Calculated properties

r2SCAN run on KGaPH [P3m1] finished: effective mass of electrons in the (001) plane = 0.13 m_e, effective mass of electrons along the crystallographic c axis = 0.61 m_e
r2SCAN+U run on FeMg2O6Ru [R3, no. 146] finished: effective mass of electrons in the (001) plane = 1.9 m_e, effective mass of electrons along the crystallographic c axis = 4.4 m_e
r2SCAN run on Sm3Si2O8Cl [Pnma] finished: effective mass of electrons along the crystallographic a axis = 0.73 m_e, effective mass of electrons along the crystallographic c axis = 0.84 m_e, me*[010] = 6.0 m_e
r2SCAN run on Ag3RuF7 [Cm] finished: effective electron mass at 11° to the a* axis = 4.4 m_e, me*[010] = 6.1 m_e, me* at 11° from c = 9.2 m_e
r2SCAN+rVV10 run on AlPSe4 [P222, no. 16] finished: effective mass of electrons along the crystallographic a axis = 1.1 m_e, effective mass of electrons along the crystallographic c axis = 2.6 m_e, me*[010] = 3.2 m_e
r2SCAN run on BiK2O8PW [Ibca, no. 73] finished: effective mass of electrons along the crystallographic a axis = 1.5 m_e, me*[010] = 2.3 m_e
r2SCAN run on BiZn2O2(PO4) [Pnma] finished: me*[010] = 0.49 m_e, effective mass of electrons along the crystallographic c axis = 0.83 m_e
r2SCAN+rVV10 run on Ge(SO4)2·2H2O [P2_1/c, no. 14] finished: electron effective mass at 4° from the normal to the ab plane = 0.69 m_e, me* (4° from [100]) = 0.90 m_e, me*[010] = 1.1 m_e